| formula | case | theory | remark | result |
|---|---|---|---|---|
| bare W(110) | MoF6 adsorbed on a full inhibitor layer of ethanol (bound by EtOH → C2H5O* + ½ H2; 6.7 per nm²), 1.48 nm² cell | optB88-vdW//r2SCAN+rVV10 | not checked against measurements; it binds more strongly between the inhibitors; the adsorbed precursor is ionized, so this holds only at about one per cell | adsorption energy of the intact molecule, negative when bound -1.81 eV |
| amorphous HfO2 surface bearing 6.7 OH groups per nm² | reaction [C6H5N]H* + LaCp3 → [C6H5N]La(C5H5)2* + CpH (LaCp3 = tris(cyclopentadienyl)lanthanum) at a full inhibitor layer of aniline (bound by aniline + OH* → C6H6N* + H2O; 4.2 per nm²), less one molecule per cell,, 1.19 nm² cell, gas at 10 Pa | transition-state theory on r2SCAN+rVV10 | not checked against measurements; one patch of a glass that a learned potential made; with estimated vibrations | log10 of the net turnover frequency in s⁻¹ at 150 °C, neglecting competing reactions -12.9; log10 of the net turnover frequency in s⁻¹ at 250 °C, neglecting competing reactions -11.0; log10 of the net turnover frequency in s⁻¹ at 350 °C, neglecting competing reactions -9.6 |
| AlN(0001), with NH2 on three in four of the top Al atoms and NH3 on the rest, carrying the product of N-H* + Ru(EtCp)(NC4H4) → N-Ru(EtCp)* + pyrrole | reaction Ru(EtCp)* + H2 → RuH(EtCp)* + H* (with that H on an atom that held the fragment), 1.00 nm² cell, gas at 10 Pa | transition-state theory on HSE06-D3(BJ)//r2SCAN+rVV10 | not checked against measurements; the polar slab has an unscreened field; the precursor's own reaction is doubtful | Arrhenius activation energy of the reaction from the adsorbed state at 250 °C 0.89 eV; log10(k/s⁻¹) from the adsorbed state at 250 °C 1.6; log10 of the reverse rate constant in s⁻¹ at 250 °C 4.3; log10 of the forward turnover frequency in s⁻¹ at 250 °C, neglecting the reverse reaction -5.8 |
| bare TiN(100) | reaction [C4H9S]* + Mo(CO)6 → [C4H9S]Mo(CO)5* + CO at a full inhibitor layer of butanethiol (bound by BuSH → C4H9S* + ½ H2; 5.6 per nm²), less one molecule per cell,, 1.78 nm² cell | rev-vdW-DF2//r2SCAN+rVV10 | not checked against measurements; the reference layer relaxed to a lower form | reaction energy before product desorption, relative to the separated reactants 1.64 eV; energy of the separated products relative to the separated reactants 1.34 eV |
| native cobalt oxide, modelled as wurtzite CoO(0001) with 5.7 bridging OH/nm² | reaction [C4H9S]* + MoO2Cl2 → Cl* + [C4H9S]MoO2Cl at a full inhibitor layer of butanethiol (bound by BuSH + OH* → C4H9S* + H2O; 5.7 per nm²), less one molecule per cell,, 1.40 nm² cell, gas at 10 Pa | transition-state theory on rev-vdW-DF2//r2SCAN+rVV10 | not checked against measurements; from a constrained structure, not a true saddle; its electronic state is in doubt; other bonds change too; the separated products may be too high; the top may be a constrained point on the way into the layer; this method nearly closes the oxide's gap; with estimated vibrations | log10 of the net turnover frequency in s⁻¹ at 250 °C, neglecting competing reactions -7.5; log10 of the net turnover frequency in s⁻¹ at 400 °C, neglecting competing reactions -5.9; log10 of the net turnover frequency in s⁻¹ at 550 °C, neglecting competing reactions -4.9 |
| amorphous SiO2 surface bearing 4.1 OH groups per nm² | Co(CO)3(NO) adsorbed, 1.45 nm² cell | transition-state theory on r2SCAN+rVV10 | not checked against measurements; one patch of a glass that a learned potential made; the slab has a lower form | Arrhenius activation energy of molecular desorption at 250 °C 0.59 eV; lg(A/s⁻¹) for desorption of the undissociated molecule, T = 250 °C 17.6; log10[k_des,mol (s⁻¹)] at 150 °C 10.5; log10[k_des,mol (s⁻¹)] at 250 °C 11.9; log10[k_des,mol (s⁻¹)] at 350 °C 12.8 |
| bare copper(111) | bis(cyclopentadienyl)dimethylhafnium adsorbed on a full inhibitor layer of butanethiol (bound by BuSH → C4H9S* + ½ H2; 6.1 per nm²), 1.48 nm² cell | r2SCAN+rVV10 | not checked against measurements | adsorption energy of the intact molecule, negative when bound -0.44 eV |
| a-Si3N4 with 4.3 NH2/nm² and 4.3 NH/nm² | reaction N-H* + Hf(NMe2)4 → N-Hf(NMe2)3* + HNMe2 (Hf(NMe2)4 = tetrakis(dimethylamido)hafnium) at a full inhibitor layer of 1,2-ethanedithiol (bound by ethanedithiol + NH2* → C2H5S2* + NH3; 3.4 per nm²), 1.16 nm² cell | r2SCAN+rVV10 | not checked against measurements; its edge-sharing tetrahedra may be unusually reactive; one patch of a glass that a learned potential made; the reference layer relaxed to a lower form; the slab has a lower form | reaction energy before product desorption, relative to the separated reactants 0.94 eV |
| Si(100)-(2×1), with one Cl on each dimer atom | reaction Mo(PhEt)2 → Mo(PhEt)* + PhEt (Mo(PhEt)2 = bis(ethylbenzene)molybdenum), 1.18 nm² cell | optB88-vdW//r2SCAN+rVV10 | not checked against measurements; a structure isn't fully relaxed | energy of the separated products relative to the separated reactants 1.06 eV |
| bare iridium(111) | HfCl4 adsorbed on a full inhibitor layer of (dimethylamino)trimethylsilane (bound by SiMe3(NMe2) → SiC5H14N* + ½ H2; 1.9 per nm²), 1.59 nm² cell | optB88-vdW//r2SCAN+rVV10 | not checked against measurements; the inhibitors move aside, over an unknown barrier | adsorption energy of the intact molecule, negative when bound -0.77 eV |
| bare cobalt(0001) | dicarbonyl(cyclopentadienyl)cobalt adsorbed on a full inhibitor layer of acetylacetone (enol) (bound by Hacac → C5H7O2* + ½ H2; 2.7 per nm²), less one molecule per cell,, 1.47 nm² cell | optB88-vdW//r2SCAN+rVV10 | not checked against measurements | adsorption energy of the intact molecule, negative when bound -2.10 eV |
| hydrogen-passivated Si0.5Ge0.5(100)-(2×1) surface with a single H on every dimer atom | reaction Ge-H* + MoF6 → Ge-MoF5* + HF, 1.22 nm² cell, gas at 10 Pa | transition-state theory on rev-vdW-DF2//r2SCAN+rVV10 | this method missed its lab check on sticking probabilities; a higher saddle may lie on the way; an electron probably moves on adsorption; one random arrangement of the alloy; the path was followed in a higher electronic state; with estimated vibrations | log10(k/s⁻¹) from the adsorbed state at 250 °C -2.7 |
| bare ruthenium(0001) | bis(ethylcyclopentadienyl)ruthenium adsorbed on a full inhibitor layer of CF3C2H4SH (bound by CF3C2H4SH → C3H4SF3* + ½ H2; 5.7 per nm²), 1.57 nm² cell, gas at 10 Pa | transition-state theory on rev-vdW-DF2//r2SCAN+rVV10 | not checked against measurements; with estimated vibrations | log10(θ) at adsorption-desorption equilibrium for the intact molecule, 250 °C, reactions ignored -10.7 |
| amorphous Al2O3 surface bearing 7.2 OH groups per nm² | reaction [C6H5N]H* + MoO2(acac)2 → [C6H5N]MoO2(acac)* + Hacac (MoO2(acac)2 = bis(acetylacetonato)dioxomolybdenum) at a full inhibitor layer of aniline (bound by aniline + OH* → C6H6N* + H2O; 4.5 per nm²), 1.11 nm² cell | optB88-vdW//r2SCAN+rVV10 | not checked against measurements; crowded by its periodic images; from a constrained structure, not a true saddle; one patch of a glass that a learned potential made; the slab has a lower form | activation barrier relative to the adsorbed state 4.77 eV |
| (0001) facet of hexagonal La2O3 bearing 10.0 hydroxyl (OH) groups per square nanometer | reaction [C4H9S]* + Ru(EtCp)2 → EtCp* + [C4H9S]Ru(EtCp) (Ru(EtCp)2 = bis(ethylcyclopentadienyl)ruthenium) at a full inhibitor layer of butanethiol (bound by BuSH + OH* → C4H9S* + H2O; 5.8 per nm²), 1.20 nm² cell, gas at 10 Pa | transition-state theory on optB88-vdW//r2SCAN+rVV10 | not checked against measurements; from a constrained structure, not a true saddle; the slab has a lower form; the surface has many forms, and lower ones may exist; with estimated vibrations | log10 γ (γ = reaction probability per collision) at 250 °C -101.8 |
| amorphous MoO3 with 4.1 OH per nm² (a model of molybdenum's native oxide) | reaction O-H* + Ru(tmm)(CO)3 → O-Ru(CO)3(tmm·H)* (Ru(tmm)(CO)3 = tricarbonyl(trimethylenemethane)ruthenium) at a full inhibitor layer of butanethiol (bound by BuSH + OH* → C4H9S* + H2O; 4.1 per nm²), less one molecule per cell,, 1.46 nm² cell | optB88-vdW//r2SCAN+rVV10 | not checked against measurements; one patch of a glass that a learned potential made | reaction energy before product desorption, relative to the separated reactants -0.71 eV |
| bare Mo(110) | reaction MoCl5 → MoCl4* + Cl* at a full inhibitor layer of phenylphosphonic acid (bound by PhPO3H2 → PC6H6O3* + ½ H2; 2.0 per nm²), less one molecule per cell,, 1.54 nm² cell | r2SCAN+rVV10 | not checked against measurements | reaction energy before product desorption, relative to the separated reactants -7.17 eV |
| bare Mo(110) versus amorphous SiO2 with 4.1 OH per nm² | initial uptake of (1,3-cyclohexadiene)(p-cymene)ruthenium with no inhibitor, precursor at 10 Pa | transition-state theory on rev-vdW-DF2//r2SCAN+rVV10 (no better than guessing on published processes) | this method missed its lab check on sticking probabilities; first steps on ideal surfaces, not a film's selectivity; one patch of a glass that a learned potential made; the limits are for a further step that takes 1 s or no time; the slab has a lower form; this approach missed its lab check on selectivity; uptake on Mo(110) may be too high; uptake on SiO2 may be too low | lower bound on the uptake rate on Mo(110) relative to that on SiO2 at 150 °C, as log10 3.1; lower bound on the uptake rate on Mo(110) relative to that on SiO2 at 250 °C, as log10 3.9; lower bound on the uptake rate on Mo(110) relative to that on SiO2 at 350 °C, as log10 4.4; upper limit of the log10 uptake-rate ratio Mo(110)/SiO2 at 150 °C 9.8; upper limit of the log10 uptake-rate ratio Mo(110)/SiO2 at 250 °C 11.8; upper limit of the log10 uptake-rate ratio Mo(110)/SiO2 at 350 °C 12.4 |
| (0001) facet of wurtzite-type ZnO bearing 5.6 bridging hydroxyl (OH) groups per square nanometer | bis(ethylcyclopentadienyl)ruthenium adsorbed on a full inhibitor layer of aniline (bound by aniline + OH* → C6H6N* + H2O; 4.9 per nm²), less one molecule per cell,, 1.44 nm² cell | r2SCAN+rVV10 | not checked against measurements; the polar slab has an unscreened field | adsorption energy of the intact molecule, negative when bound -0.73 eV |
| bare TiC(100) | bis(ethylcyclopentadienyl)ruthenium adsorbed on a full inhibitor layer of butanethiol (bound by BuSH → C4H9S* + H*; 2.5 per nm²), 1.21 nm² cell, gas at 10 Pa | transition-state theory on r2SCAN+rVV10 | not checked against measurements; with estimated vibrations | log10(θ) at adsorption-desorption equilibrium for the intact molecule, 250 °C, reactions ignored -5.3 |
| amorphous Ta2O5 surface bearing 4.7 OH groups per nm² | reaction Ru(tmm)(CO)3 → Ru(tmm)(CO)2* + CO (Ru(tmm)(CO)3 = tricarbonyl(trimethylenemethane)ruthenium) at a full inhibitor layer of butylphosphonic acid (bound by BuPO3H2 + OH* → PC4H10O3* + H2O; 4.7 per nm²), less one molecule per cell,, 1.27 nm² cell | rev-vdW-DF2//r2SCAN+rVV10 | not checked against measurements; a surface atom is drawn up, over an unknown barrier; one patch of a glass that a learned potential made; the reference layer relaxed to a lower form; the slab has a lower form | energy of the separated products relative to the separated reactants 2.53 eV |
| amorphous WO3 with 4.1 OH per nm² (a model of tungsten's native oxide) | MoO2Cl2 adsorbed on a full inhibitor layer of trimethoxy(propyl)silane (bound by Si(nPr)(OMe)3 + H* → SiC5H13O2* + CH4O; 2.0 per nm²), 1.46 nm² cell | transition-state theory on ωB97M-V//r2SCAN+rVV10 | not checked against measurements; one patch of a glass that a learned potential made; with estimated vibrations | Arrhenius activation energy of molecular desorption at 400 °C 0.70 eV; log10[k_des,mol (s⁻¹)] at 250 °C 11.1; log10[k_des,mol (s⁻¹)] at 400 °C 12.6 |